Computed values

Formula	Space group	Case	expt.	Theory	Remark	Electron effective mass [m_e]
SnMg₂SrH₈	P3̄m1, No. 164	-	-	LDA	-	0.29
NiMnF₄	Cmmm, No. 65	-	-	RPBE	doubtful	2.52
39R-SiC	-	(0001) in-plane biaxial strain of +1.5%	unstrained SiC (α, wurtzite, P63mc): electron mass 0.6 m_e	GFN1-xTB (tight binding)	-	0.67
Na5InSe2S2	P21	-	-	LDA	-	0.21
TaLaBa₂O₆	C2/m, No. 12	-	-	GGA-PBE	doubtful	0.79
ordered Ta₁.₅Nb₀.₅O₅	Pm, No. 6	-	-	GGA-PBE	-	0.60
BiNbLi₂O₆	R3, No. 146	+2% strain along [0001], no Poisson relaxation	-	LAK	-	0.69
Sc5AlN6	P31m	-	-	r²SCAN	-	0.49